At the r2SCAN+rVV10 level, Fe2P-type Pd₂Ge shows a density of states within about 0.2 eV of the Fermi energy of 0.213 states/eV per atom.
At the DFT-r2SCAN level, tetragonal Co₄PtPd₂Ni₃ (space group P4mm, #99) shows a formation energy per atom of 0.0 eV/atom.
At the DFT-PBEsol level, hexagonal BaAl₂Ga₂O₇ (space group P6₃/m, #176) (pressurized to 3 GPa) shows a me* of 0.36 m0.
According to SevenNet-l3i5 (machine-learned potential), triclinic Cs₂CaSnO₄ (space group P1̄, #2) (P1̄ configuration) has a formation energy per atom of -1.8 eV/atom.
At the DFT-r2SCAN level, tetragonal SrCaMo₂O₈ (space group I4̄, #82) shows a median optical excitation energy of 8.045 eV.
At the DFT-HSE06 level, LaNi2Ge (space group Cmcm) (-0.8% biaxial strain in the (001) plane) shows a density of states within about 0.2 eV of the Fermi energy of 0.569 states/eV per atom.
According to r2SCAN+D3(BJ), monoclinic C₄H₄I₂ZnN₂ (space group C2/c, #15) has a me* of 1.53 m0.
According to DFT-r2SCAN, TaPd9Ga2 (space group I4/mmm) (I4/mmm order with 67% unlike pairs) has a mass density of 11.91 g/cc, an average nearest-neighbor distance of 2.724 Å, a lattice parameter a of 5.520 Å and a c lattice constant of 23.39 Å.
At the PBEsol+SOC level, FeB (space group I41/amd) (at 10 GPa) shows a net spin moment of 0.6 Bohr magnetons per atom. Experiment gives FeB (FeB type, Pnma) at ambient pressure a saturation moment per atom of 0.56 μB (bulk magnetic measurements).
According to PET-MAD-S 1.6 (machine-learned potential), cubic Rb₂CdZnF₆ (space group Fm3̄m, #225) has a min. optical phonon freq. at Γ (imag. as negative) of 71.62 1/cm.
According to rev-vdW-DF2, trigonal ZrSn₂S₆ (space group P3̄1c, #163) has a formation energy per atom of -0.8 eV/atom.
According to optPBE-vdW, trigonal Ti₂W₇ (space group P3̄m1, #164) has a formation energy per atom of -0.1 eV/atom.